Calculated properties

| Compound | System | Method | Remark | Result |
|---|---|---|---|---|
| free-standing rhombohedral (R3) HfO2(111) slab with 5 cation layers | indexed on a 5.1 × 5.1 × 5.1 Å cell, with 1 × (OH⁻ added on the positive face and H⁺ added on the negative face) per 44 Å² cell, faces named by its polarization as cut | r²SCAN on r²SCAN+rVV10 geometries | not checked against measurements | relative energy of the parent bulk polymorph, referenced to bulk monoclinic P21/c 203.7 meV per cation |
| isolated neutral V–Ru diatomic system | lowest state found, E(AB) − E(A) − E(B) | scalar-relativistic PBE0 | not checked against measurements | pair potential V(r) at r = 1.2 Å 30.49 eV; pair potential V(r) at r = 1.3 Å 15.36 eV; pair potential V(r) at r = 1.4 Å 6.341 eV; pair potential V(r) at r = 1.5 Å 1.299 eV; pair potential V(r) at r = 1.6 Å -1.311 eV; pair potential V(r) at r = 1.8 Å -2.812 eV |
| gaseous Ge(SH)3 | name: tris(sulfanyl)germanium | ωB97M-V//ωB97X-D3(BJ) | - | S 3p contribution to the orbital from which the electron is removed in vertical ionisation 51 %; Ge 4p contribution to the orbital from which the electron is removed in vertical ionisation 28 %; Ge 4s contribution to the orbital from which the electron is removed in vertical ionisation 18 %; RMS radius of the orbital vacated by vertical ionization 2.2 Å |
| 4H-CSi | substitutional Ni impurity at the Si site (Ni_Si), hexagonal Si position in the 4H lattice, charge q = -1, 3 unpaired e⁻ | r2SCAN | - | on-site force constant of Ni along the softest direction 14.7 eV/Å²; on-site IFC of Ni (intermediate axis) 14.9 eV/Å²; maximum principal value of the onsite force-constant tensor Φii of the nickel atom 14.9 eV/Å² |
| gaseous FeCp(CO)2 | name: dicarbonyl(cyclopentadienyl)iron | B2GP-PLYP-D3(BJ)//ωB97X-D3(BJ) | not checked against measurements; the double hybrid and the other functionals disagree; spin-contaminated | electron affinity at the fixed neutral geometry 2.23 eV; EA_adiab 2.73 eV; vertical detachment energy of the anion 2.90 eV |
| gaseous Ru(SiH3)Cp | - | ωB97M-V//ωB97X-D3(BJ) | - | relative energy of the triplet state (singlet taken as zero) 47.8 kJ mol⁻¹ |
| abstraction reaction WF6 + CH3 → WF5 + CH3F in the gas phase | - | CCSD(T)//ωB97X-D3(BJ) | the same calculation in ωB97M-V missed its lab check on transition metals' reaction enthalpies; strong spin-orbit coupling is left out | ΔH of reaction at 298 K 40.3 kJ mol⁻¹ |
| adsorption system of F2 on hydroxylated TiO2(001) (anatase), 4.7 terminal OH nm^-2 | non-dissociative adsorption, θ = 0.78 nm⁻² | r²SCAN+rVV10 | not checked against measurements; the real surface's reconstruction is left out; at best metastable, as a reacted form is lower in r2SCAN+rVV10 | ΔE_ads (negative means binding) -0.25 eV |
| gaseous BCl(PH3) | name: chloro(phosphine)boron | B2GP-PLYP-D3(BJ)//ωB97X-D3(BJ) | not checked against measurements; a ground state's spin is unsure; the neutral has a lower form | VIE 8.97 eV; IP_ad 6.82 eV; adiabatic electron affinity including structural rearrangement of the anion 3.11 eV |
| (2×1)-reconstructed Si(100) carrying one H on every dimer atom | etch step F2(g) → F (on a further Si and a further Si) + F (on the site's own Si), with the surface's Si-Si and Si-Ge parted (the first reaction of F2 near the Si-Ge back bond of (*Ge)2(*GeH)SiH; Ge in place of three of the site's Si neighbours), 1.18 nm² slab cell | r²SCAN+rVV10 | - | ZPE correction to the reaction energy (separated reactants → product) 0.04 eV |
| hydroxylated monoclinic ZrO2(-111) facet bearing 4.5 bridging OH groups per square nanometer | reaction O-H* + MoOF4 → O-MoOF3* + HF, A = 1.33 nm², P = 10 Pa | transition-state theory on HSE06-D3(BJ)//r²SCAN+rVV10 | r2SCAN+rVV10 missed its lab check on sticking probabilities; a lower path may exist | base-10 logarithm of the reverse rate coefficient in s⁻¹ at 250 °C 3.3; log10 γ (γ = reaction probability per collision) at 250 °C 0.0 |
| a-InGaZnO4 (low density, 5.24 g/cc) | In atom (neighbours O at 2.11, 2.16, 2.19 and 2.29 Å; H at 1.77 Å; nearest metal Zn at 3.12 Å; 1.77 Å from the defect) at interstitial H (charge -1; as H on metal; nearest metals In at 1.8 Å, In at 2.9 Å, Zn at 3.3 Å, In at 3.4 Å and Zn at 3.5 Å) | LAK ΔSCF on r²SCAN geometries | not checked against measurements; a learned potential made the glass; usually not the lowest form at this charge; without the cell's charged background, about 0.2 eV higher per unit of positive charge | ΔEB(In 3d) with respect to the pristine-film In average -0.23 eV |